DD-PBE0 on HSE06 geometries predicts that a ruthenium interstitial defect in elemental silicon (charge +1, spin 1/2, about D2d symmetry, nucleus: Si with 4 Si at 2.36 Å, 6.11 Å from the atom with the most spin, mean of 8 alike) has a net spin on the atom (in its Voronoi cell) of 0.005 electrons.
r2SCAN on HSE06 geometries gives chromium incorporated on the silicon sublattice in α-quartz silicon(IV) oxide (charge -1, spin 3/2, about C2 symmetry, nucleus: Si with 4 O at 1.58 to 1.63 Å, 3.16 Å from the atom with the most spin, mean of 2 alike) a net spin on the atom (in its Voronoi cell) of 0.009 electrons.
r2SCAN on HSE06 geometries gives the fluorine–fluorine complex (F_i–F_i) in 4H-carborundum (4H polytype, charge -1, spin 1/2, about Cs symmetry, nucleus: F with 1 Si at 1.70 Å, part of the defect, 2.21 Å from the atom with the most spin, mean of 2 alike) (remark: this charge is never the stable one) a net spin on the atom (in its Voronoi cell) of 0.044 electrons.
DD-PBE0 on HSE06 geometries gives the titanium–vacancy complex (Ti_Si–Va_N) in β-trisilicon tetranitride (charge -3, spin 1, on the N site with 3 Si at a mean 1.74 Å, about Cs symmetry, nucleus: Si with 3 N at 1.79 to 1.84 Å and 1 Ti at 2.48 Å, 2.48 Å from the atom with the most spin, mean of 2 alike) (remark: the ground state is unsure) a net spin on the atom (in its Voronoi cell) of 0.107 electrons.
r2SCAN on HSE06 geometries predicts that Ni on Hf's site in monoclinic HfO2 (space group P21/c) (charge 0, spin 1, about C1 symmetry, nucleus: Hf with 7 O at 2.03 to 2.21 Å, 4.11 Å from the atom with the most spin) (remark: the ground state is unsure) has a net spin on the atom (in its Voronoi cell) of -0.010 electrons.
PBEsol on HSE06 geometries gives an oxygen divacancy (Va_O–Va_O) in disilicon dinitride oxide (space group #36) (charge -1, spin 1/2, about Cs symmetry, nucleus: Si with 3 N at 1.76 to 1.83 Å and 1 Si at 2.44 Å, with the most spin, mean of 2 alike) a net spin on the atom (in its Voronoi cell) of 0.162 electrons.
DD-PBE0 on HSE06 geometries predicts that N on O's site in HfSiO4 (space group I41/amd) (charge +2, spin 1/2, about C1 symmetry, nucleus: Si with 4 O at 1.60 to 1.77 Å, 2.57 Å from the atom with the most spin) (remark: a lower, rearranged state exists) has a net spin on the atom (in its Voronoi cell) of 0.010 electrons.